{"compound": "a-InGaZnO4 at a low density of 4.75 g/cm³", "system": "In atom (bonded to 6 O; to 5 O without the defect; 3.99 Å from the defect) at interstitial H (charge -1; as H on metal; nearest metals Zn at 1.7 Å, In at 2.2 Å, In at 2.2 Å, Ga at 2.9 Å and In at 3.3 Å)", "method": "HSE06 on r2SCAN geometries", "remark": "such values missed their lab check, which had only other elements; a learned potential made the glass; usually not the lowest form at this charge; includes a lasting rearrangement of the glass", "quadrupole coupling C_Q of ¹¹⁵In [MHz]": 298}